Calculated properties

F-43m GaAs(110)/Pm-3m TlCl(110) heterojunction
functional: r2SCAN+rVV10 with HSE06 band edges
valence band offset of GaAs with respect to TlCl: 2.22 eV
conduction band offset of GaAs with respect to TlCl: 1.26 eV

stack of two GaGeTe monolayers
functional: r2SCAN+rVV10
remark: this method failed a lab check: work of separation
work of adhesion: 0.254 J/m^2